{"compound": "Cl at a Cu site of the [001] Σ5 (310) symmetric tilt grain boundary in θ-CuAl₂", "system": "solute in place of a boundary-plane Cu atom, 1 per 0.91 nm²", "method": "r²SCAN", "remark": "not checked against measurements; the solute relaxes over 1 Å off that site", "segregation energy relative to a substitutional site in bulk CuAl₂ (negative = favorable segregation) [eV]": -0.33}